compound	space group	system	functional	remark	tungsten-183 isotropic HFCC [MHz]
InGaZnO4	P2/m	W substitutional on In next to the Ga vacancy, Ga and Zn ordered in rows, charge -1, spin 1/2, on the In site with 6 O at a mean 2.19 Å, about C1 symmetry, nucleus: W with 6 O at 1.80 to 2.10 Å, part of the defect and with the most spin	DD-PBE0 on HSE06 geometries	transition-metal guests' couplings missed their lab check; sensitive to the k-mesh; much of the isotropic part may be the PAW potential's error; the PAW potential made test molecules' isotropic parts too large; the orbital term is left out, and may be large; the isotropic part lacks core polarization	-144
monoclinic HfO2	P21/c	La on Hf's site next to W on Hf's site, charge -1, spin 1, about C1 symmetry, nucleus: W with 7 O at 1.97 to 2.21 Å, part of the defect and with the most spin	DFT-HSE06	transition-metal guests' couplings missed their lab check; much of the isotropic part may be the PAW potential's error; the PAW potential made test molecules' isotropic parts too large; the orbital term is left out, and may be large; the isotropic part lacks core polarization; in a test radical the isotropic part was over 25% off the all-electron value	-178